Computed values

Crystal  Case  Method  Remark  Number of substrate bonds left broken
pristine Pt(111)  one impact of a neutral 14.3 eV Xe atom, impact at 45° to the surface normal on a slab at 0 K, incoming line at perpendicular distances of 0.44 and 1.89 Å from two uppermost Pt atoms  RPBE molecular dynamics  not checked against measurements; one trajectory, not a mean  0.00